DFT results

At the PBEsol on HSE06 geometries level, an oxygen-vacancy complex (v_C–O_C) in diamond (carbon) (charge -2, spin 1, about Cs symmetry, nucleus: C with 4 C at 1.53 to 1.55 Å, 2.43 Å from the atom with the most spin) shows an isotropic ¹³C hyperfine coupling a of 12.4 MHz, an axial ¹³C hyperfine coupling b (A∥ = a + 2b) of 1.73 MHz and a net spin on the atom (in its Voronoi cell) of 0.026 electrons.

According to HSE, the vacancy–fluorine complex (v_Si–F_C) in 4H-silicon carbide (4H polytype, charge +2, spin 3/2, on the hexagonal site of Si and the quasi-cubic site of C, about Cs symmetry, nucleus: C with 4 Si at 1.88 to 1.89 Å, 2.91 Å from the atom with the most spin, mean of 2 alike) (remark: a state with opposed spins is lower; not HSE06's ground state) has an isotropic ¹³C hyperfine coupling a of 6.45 MHz, an axial ¹³C hyperfine coupling b (A∥ = a + 2b) of 1.56 MHz, a net spin on the atom (in its Voronoi cell) of 0.042 electrons, a net s spin on the atom (in its PAW sphere) of 0.003 electrons and a net p spin on the atom (in its PAW sphere) of 0.024 electrons.